With transition-state theory on r²SCAN+rVV10 (no better than guessing on published processes), we obtain for the initial uptake of Si2Cl6 with no inhibitor on Si(100)-(2×1), with one H on each dimer atom versus amorphous Si3N4 with 4.3 NH2 and 4.3 NH per nm² (precursor at 10 Pa) (remark: this method missed its lab check on sticking probabilities; first steps on ideal surfaces, not a film's selectivity; one patch of a glass that a learned potential made; the limits are for a further step that takes 1 s or no time; the slab has a lower form; this approach missed its lab check on selectivity) a lower limit on log10 of the uptake rate on H-terminated Si normalized to that on Si3N4 at 250 °C of -17.0, a lower limit on log10 of the uptake rate on H-terminated Si normalized to that on Si3N4 at 400 °C of -12.8, a lower limit on log10 of the uptake rate on H-terminated Si normalized to that on Si3N4 at 550 °C of -10.1, a high end of the range of log10(rate of uptake on Si with H termination / rate on Si3N4) at 250 °C of -13.9, a high end of the range of log10(rate of uptake on Si with H termination / rate on Si3N4) at 400 °C of -10.3 and a high end of the range of log10(rate of uptake on Si with H termination / rate on Si3N4) at 550 °C of -8.1.